Calculated properties

compound, space group, case, theory, median free path ℓ of the phonons that carry heat [nm], median vg of heat-carrying phonons [km s⁻¹], thermal-conductivity-weighted median phonon lifetime [ps]
PtAsS4, C2/m, for T = 300 K, r²SCAN+rVV10, 28, 2.8, 9.1